Computed values

Compound  Space group  Case  Theory  Remark  Result
Ba2ZnHgO4  P2/m  1 + 1 superlattice  SevenNet-l3i5 (machine-learned potential)  -  bulk modulus B 43 GPa
YPtSi2  Cmcm  -  vdW-DF-cx  doubtful: it includes the strain energy of another functional's geometry  formation enthalpy -1.02 eV/atom
Co3Ru3Al5Ge  Cmm2, no. 35  (1+1) SL  r²SCAN  -  electronic density of states near the Fermi level (within about 0.4 eV) 0.441 states/eV per atom
Zr2MoWSe8  Pm  1 + 1 superlattice  rVV10  -  volume per atom 23.2 A^3/atom
Zr4RuRh3  Amm2, no. 38  -  MS0  doubtful: it includes the strain energy of another functional's geometry  formation enthalpy -0.84 eV/atom
Cr4Mn6AlIn  P4/mmm  1 + 1 superlattice  r²SCAN  -  volume per atom 11.8 A^3/atom
SrPd2Ga  Pmmn, no. 59  -  PBEsol  -  volume per atom 21.4 A^3/atom
Ta3Te  Pm-3n, no. 223  -  HSE06  -  electronic density of states near the Fermi level (within about 0.4 eV) 0.406 states/eV per atom